- Si–N bond cleavage in Si(NH2)3-N(CH3)SiH3 (a cluster model of SiCN) by HF together with H3O⁺ in aqueous solution, 3 further explicit waters, etchant at 1 mol/L, its parts already together, associative path: ωB97M-V/SMD//B3LYP-D4 (remark: this method missed its lab check; in ωB97M-V/SMD it lies below a neighboring minimum, so is no barrier from that side) Gibbs energy of the fifth transition state relative to the separated reactants (H transfer, 25 °C) -124.4 kJ/mol
- the aqueous cleavage of the Ge-N bond of GeF3-NHGe(OH)3 (a cluster model of the oxidised surface of a nitride of Ge) by OH⁻, 3 further explicit waters, etchant at 1 mol/L, associative path: LC-ωPBE-D3(BJ)/SMD//B3LYP-D4 (remark: this method missed its lab check) Gibbs energy of the fifth transition state relative to the separated reactants (Ge-N breaks, 25 °C) -92.5 kJ/mol, Gibbs energy of the product complex relative to the separated reactants (25 °C) -111.6 kJ/mol